Computed values

crystal & space group & case & functional & remark & intragranular κ_lat along the a axis (grain size 100 nm) [W m⁻¹ K⁻¹] & κ_L along b in a single 100 nm grain [W m⁻¹ K⁻¹] & intragrain lattice thermal conductivity along c for a grain size of 100 nm [W m⁻¹ K⁻¹] \\
\hline
BaCa2V2O8 & R-3 & at 300 K & DFT-r2SCAN & - & 1.7 & 1.7 & 2.1 \\
Mn2FeGe5 & P-4n2 & temperature: 600 K & DFT-r2SCAN & metallic, and in good metals electrons carry most of the heat; the lattice part leaves out scattering by electrons, so may be too high & 1.3 & 1.3 & 0.95 \\
InCrF6 & R-3 & temperature: 600 K & r²SCAN+U & - & 2.4 & 2.4 & 3.2 \\
KNaGdTaO5 & P4/nmm & at 300 K & DFT-r2SCAN & - & 2.2 & 2.2 & 1.3 \\
PtGeS3 & C2/m & temperature: 600 K & r²SCAN+rVV10 & - & 0.58 & 17 & 0.72 \\
ZrSnSe4 & Imm2 & at 600 K & r²SCAN+rVV10 & - & 1.9 & 1.2 & 0.32 \\
Gd3MnGaS7 & P6_3 & temperature: 300 K & DFT-r2SCAN & - & 1.0 & 1.0 & 1.6 \\
KAs4O6Br & P6/mmm & temperature: 300 K & r²SCAN+rVV10 & - & 4.6 & 4.6 & 0.54 \\
Mg6CdZnO8 & P4/mmm & temperature: 300 K & DFT-r2SCAN & - & 6.4 & 6.4 & 5.5 \\
titanite (CaTiSiO5) & C2/c & temperature: 300 K & DFT-r2SCAN & - & 3.0 & 2.9 & 3.4 \\
TiSnO4 & I-4m2 & temperature: 300 K & DFT-r2SCAN & - & 8.4 & 8.4 & 3.3 \\
ZnNiTiO4 & Imma & temperature: 600 K & r²SCAN+U & - & 3.5 & 5.5 & 3.2 \\
BaMoSbO6 & P312 & temperature: 300 K & r²SCAN+U & - & 3.2 & 3.2 & 1.4 \\
HfZrO4 & I4_1md & temperature: 600 K & DFT-r2SCAN & - & 4.7 & 4.7 & 6.5 \\
chrysoberyl (BeAl2O4) & - & temperature: 300 K & DFT-r2SCAN & - & 13 & 20 & 19 \\
Ga5As3S3 & Pmm2 & at 300 K & DFT-r2SCAN & - & 10 & 3.3 & 4.8 \\